crystal; space group; case; functional; remark; result
excess Ir atom in non-crystalline Zr2Al2O7; -; q = +3, E_F = E_g/2 above the VBM, average of the lowest-energy sites of all cells; PBEsol on r2SCAN geometries; "not checked against measurements; a learned potential made the glass"; "formation energy in the Ir-rich limit (bulk Ir reference) 4.02 eV; solution energy relative to a free Ir atom -4.35 eV"
extra Ni atom in PSG with P:Si = 1:8; -; q = +2, E_F = E_g/2 above the VBM, average of the lowest-energy sites of all cells; PBEsol on r2SCAN geometries; "not checked against measurements; the glass is a bond-switching model"; "formation energy in the Ni-rich limit (bulk Ni reference) 4.40 eV; solution energy relative to a free Ni atom -1.06 eV"
TaN; P-6m2, no. 187; Os_Ta, element-rich limits at μ_i = μ_i(pure element) or where a vacancy formation energy reaches zero, other compounds neglected; optB86b-vdW on r2SCAN geometries; not checked against measurements; "dissolution energy of Os from bulk Os (Ta-rich) 4.74 eV; dissolution energy of Os from bulk Os (N-rich) 2.07 eV"
MoC; P-6m2, no. 187; Hf_Mo; optB86b-vdW on r2SCAN geometries; not checked against measurements; heat of solution of hafnium (references: bulk Hf and bulk Mo) 0.52 eV
Ni2Si; Pnma; Zn on Ni's site, the lowest of the inequivalent sites, rich limits set by the pure elements or spontaneous vacancies, ignoring other compounds; optB86b-vdW on r2SCAN geometries; not checked against measurements; "dissolution energy of Zn from bulk Zn (Ni-rich) 1.26 eV; dissolution energy of Zn from bulk Zn (Si-rich) 0.45 eV"
Ti; P63/mmc; Li on Ti's site; PBEsol on r2SCAN geometries; not checked against measurements; Li defect formation energy (reference: elemental bulk Li) 0.92 eV
AuAl2; Fm-3m; Ag on Al's site, rich limits set by the pure elements or spontaneous vacancies, ignoring other compounds; optB86b-vdW on r2SCAN geometries; not checked against measurements; "dissolution energy of Ag from bulk Ag (Au-rich) 0.28 eV; dissolution energy of Ag from bulk Ag (Al-rich) 0.94 eV"
excess La atom in non-crystalline W4N; -; largest interstitial voids as initial sites, relaxed, arithmetic mean over sites; PBEsol on r2SCAN geometries; "not checked against measurements; a learned potential made the glass"; formation energy in the La-rich limit (bulk La reference) 1.65 eV